Computed values

r2SCAN+rVV10 run on Sr3GaBi in C2/m finished: avg. Bader vol. (Sr) = 26.7 Å3, avg. Bader vol. (Ga) = 44.4 Å3, avg. Bader vol. (Bi) = 60.5 Å3
r2SCAN+rVV10 run on La6Sb2Te3S in C2/m finished: avg. Bader vol. (La) = 24.5 Å3, avg. Bader vol. (Sb) = 42.7 Å3, avg. Bader vol. (Te) = 43.2 Å3, avg. Bader vol. (S) = 30.5 Å3
r2SCAN run on LaZn2GaGe in P4/nmm finished: avg. Bader vol. (La) = 22.8 Å3, avg. Bader vol. (Zn) = 16.1 Å3, avg. Bader vol. (Ga) = 19.4 Å3, avg. Bader vol. (Ge) = 23.2 Å3
r2SCAN+rVV10 run on BaSn5Te6 in C2/m finished: avg. Bader vol. (Ba) = 28.0 Å3, avg. Bader vol. (Sn) = 26.7 Å3, avg. Bader vol. (Te) = 40.7 Å3
r2SCAN run on Ca2GeN2 in Cmce finished: avg. Bader vol. (Ca) = 12.5 Å3, avg. Bader vol. (Ge) = 18.5 Å3, avg. Bader vol. (N) = 17.5 Å3
r2SCAN run on Sr2Ag2In3 in C2/m finished: avg. Bader vol. (Sr) = 21.5 Å3, avg. Bader vol. (Ag) = 27.1 Å3, avg. Bader vol. (In) = 30.6 Å3
r2SCAN run on NdMnGe in P4/nmm finished: avg. Bader vol. (Nd) = 23.3 Å3, avg. Bader vol. (Mn) = 14.8 Å3, avg. Bader vol. (Ge) = 26.9 Å3
r2SCAN+U run on Li5Ni4MnO10 in P-1 finished: avg. Bader vol. (Li) = 2.9 Å3, avg. Bader vol. (Ni) = 7.6 Å3, avg. Bader vol. (Mn) = 6.6 Å3, avg. Bader vol. (O) = 11.8 Å3
r2SCAN run on Sr2NiZn2P3 in P6_3/mmc finished: avg. Bader vol. (Sr) = 18.4 Å3, avg. Bader vol. (Ni) = 17.1 Å3, avg. Bader vol. (Zn) = 14.1 Å3, avg. Bader vol. (P) = 26.4 Å3
r2SCAN+rVV10 run on TlPbBiS3 in P21/m finished: avg. Bader vol. (Tl) = 29.2 Å3, avg. Bader vol. (Pb) = 25.1 Å3, avg. Bader vol. (Bi) = 22.1 Å3, avg. Bader vol. (S) = 27.8 Å3
r2SCAN run on Sr2EuTl3 in P4/mmm finished: avg. Bader vol. (Sr) = 21.9 Å3, avg. Bader vol. (Eu) = 23.4 Å3, avg. Bader vol. (Tl) = 43.0 Å3
r2SCAN run on barium bismuth niobate (BaBi2Nb2O9) in I4/mmm finished: avg. Bader vol. (Ba) = 20.1 Å3, avg. Bader vol. (Bi) = 19.0 Å3, avg. Bader vol. (Nb) = 8.9 Å3, avg. Bader vol. (O) = 12.9 Å3
r2SCAN run on Mg7Zn2In2 in C2/m finished: avg. Bader vol. (Mg) = 10.0 Å3, avg. Bader vol. (Zn) = 43.2 Å3, avg. Bader vol. (In) = 38.4 Å3
r2SCAN+U run on Ba3CrTi2O9 in C2/m finished: avg. Bader vol. (Ba) = 19.9 Å3, avg. Bader vol. (Cr) = 7.0 Å3, avg. Bader vol. (Ti) = 7.0 Å3, avg. Bader vol. (O) = 11.9 Å3
r2SCAN+rVV10 run on LiPd2S3 in R-3m finished: avg. Bader vol. (Li) = 4.5 Å3, avg. Bader vol. (Pd) = 18.7 Å3, avg. Bader vol. (S) = 23.4 Å3
r2SCAN+rVV10 run on C18H12CrF6 in P-1 finished: avg. Bader vol. (Cr) = 9.3 Å3, avg. Bader vol. (C) = 9.5 Å3, avg. Bader vol. (H) = 6.5 Å3, avg. Bader vol. (F) = 15.4 Å3